Calculated properties

Q: What does r²SCAN give for Ca3InZn3 (C2/m, #12)?
A: The absorption cross section per particle volume (C_abs/V) for a small sphere immersed in water, 400 to 700 nm is 31 μm²/μm³ and the absorption cross section per particle volume (C_abs/V) for a small sphere immersed in water, 700 to 1350 nm is 5.0 μm²/μm³.

Task: estimate the r²SCAN result for LaZr3 (P4/mmm).
Answer: mean Bader charge on lanthanum atoms 0.19 e and mean Bader charge on zirconium atoms -0.06 e

Task: estimate the r²SCAN result for Ta2Nb5 (C2/m).
Answer: cell volume per atom 18.0 Å³ per atom

Q: What does r²SCAN give for Ba3CuO9Pu2 (C2/m, #12)?
A: The energy above the ground-state hull is 23 meV/atom, the cohesive energy is 5.62 eV/atom, the calculated density is 8.01 g cm⁻³ and the formation energy with SOC is -2.868 eV/atom.

Task: estimate the r²SCAN result for Au2HfGa (I4/mmm).
Answer: resistivity–mean free path product along the worst axis 14.4 ×10⁻¹⁶ Ω m²

Q: What does r2SCAN+rVV10 give for C17H15N3O4S (P-1)?
A: The Vzz at the S nucleus is 8.12 ×10²¹ V/m², the asymmetry parameter of the electric field gradient at S is 0.12, the magnitude of the S quadrupole coupling constant is 13.6 MHz and the highest ν_NQR(S) is 6.83 MHz.

Task: estimate the r2SCAN+rVV10 shifted to the HSE06 gap result for Al2Ba2P4Sr (C2/m, #12).
Answer: calculated absorption onset relative to the band gap 0.35 eV, photon energy at which the direct absorption coefficient reaches 10 μm⁻¹ 2.41 eV, coefficient of direct absorption for 589 nm light 2.4 per μm and ideal solar cell efficiency η (thickness L = 0.5 μm, direct absorption) 19.9 %

Measurements on CoFe (phase not stated) find a band gap of 0 eV (metallic, no gap).
Q: What does r²SCAN give for CoFe (Imma, #74)?
A: The calculated band gap is 0.00 eV.

Q: What does r²SCAN give for Ca2MgSr2 (I4/mmm, #139)?
A: The absorptive part of the interband relative permittivity at 0.5 eV is 68, the absorptive part of the interband relative permittivity at 0.75 eV is 33, the absorptive part of the interband relative permittivity at 1 eV is 18, the absorptive part of the interband relative permittivity at 1.25 eV is 9.8, the absorptive part of the interband relative permittivity at 1.5 eV is 6.3 and the absorptive part of the interband relative permittivity at 2 eV is 4.2.

Task: estimate the r²SCAN result for NaO8Se2Tm (P-1, #2).
Answer: cell volume per atom 13.0 Å³ per atom

Q: What does r²SCAN give for ordered Sr0.75Ca0.25Pd2 (R3m, #160)?
A: The absorptive part of the interband relative permittivity at 3 eV is 9.9 and the absorptive part of the interband relative permittivity at 5 eV is 5.1.

Q: What does r²SCAN give for ordered Pd3Ga0.5Al0.5 (Cmmm, #65)?
A: The real relative permittivity (n² − k²) at 633 nm is -5.1 and the optical dielectric constant (imaginary part, 633 nm) is 21.